Simulation summary

crystal; symmetry; system; functional; density of states within about 0.4 eV of the Fermi level [states/eV per atom]
Pd2InO4; I41/a; neutral In vacancy, 28-atom cell; r2SCAN; 0.596
Zr3HfN2; P-3m1, no. 164; -; PBEsol; 0.747